Formula, System, Functional, Remark, Result
amorphous InGaZnO4 of low density (5.53 g/cm³), "O atom (bonded to 2 In and 1 Ga; 2.60 Å from the defect) at an O vacancy (charge 0; the missing O was bonded to 1 In, 1 Ga and 1 Zn; nearest metals Ga at 1.5 Å, Zn at 1.7 Å, In at 2.1 Å, Ga at 2.8 Å and Ga at 3.3 Å)", HSE06 on r2SCAN geometries, such values missed their lab check; a learned potential made the glass, ¹⁷O NMR quadrupolar coupling parameter C_Q 5.93 MHz
single-silanol-terminated (101) surface of α-cristobalite SiO2 with a hydroxyl density of 4.9 nm⁻², "etch step (*O)3Si(SH) + HF(g) → (*O)2SiF(SH) + *OH (HF breaking the Si-O back bond), 1.63 nm² cell", rev-vdW-DF2//r2SCAN+rVV10, r2SCAN+rVV10 missed its lab check on barriers, activation energy Ea with respect to the adsorbed reactant state 1.27 eV; relative TS energy (separated reactants = 0) 0.77 eV; reverse activation energy 0.13 eV; overall activation barrier ΔE‡ (largest uphill difference between any state and a subsequent one) 1.30 eV